| crystal | case | method | remark | result |
|---|---|---|---|---|
| hydroxylated α-cristobalite SiO$_{2}$(101) (single silanols, 4.9 OH/nm²) | band of the Si-O stretch of OH bonded to Si (mixed with the motion of the slab's own bonds; the 2nd highest in wavenumber of 3 such; one mode per cell) at the reacting site after the step O-H* + Si(nPr)(OMe)3 → O-Si(nPr)(OMe)2* + MeOH, A$_{cell}$ = 1.6 nm² | r²SCAN+rVV10 | the product may have lower forms | mean bond length ⟨r⟩ of the stretching bonds 1.618 Å; Cartesian spring constant between the bonded atoms along the internuclear axis 27.5 eV/Å²; weight of the assigned motion in the band 71 % |
| Si(110) slab with H atoms on the remaining surface sites | band of the Si-Si stretch of SiH2 bonded to two Si (mixed with the Si-Si stretch of SiH3 bonded to Si; motion of the slab's own bonds; one mode per cell) at the reacting site before the step Si2H5* → SiH* + SiH4(g) (at two bonded surface atoms (Si-Si2H5 and Si-H)), A$_{cell}$ = 1.3 nm² | r²SCAN+rVV10 | - | mean bond length ⟨r⟩ of the stretching bonds 2.353 Å; Cartesian spring constant between the bonded atoms along the internuclear axis 8.2 eV/Å² |
| β-Si$_{3}$N$_{4}$(0001) covered with NH$_{2}$ (6.0 nm⁻²) and NH (6.0 nm⁻²) | band of the N-H stretch of weakly hydrogen-bonded NH bonded to two Si (2 modes per cell) at the reacting site before the step N-H* + Si(nPr)Cl3 → N-Si(nPr)Cl2* + HCl, A$_{cell}$ = 1.5 nm² | rev-vdW-DF2 | - | mean bond length ⟨r⟩ of the stretching bonds 1.032 Å |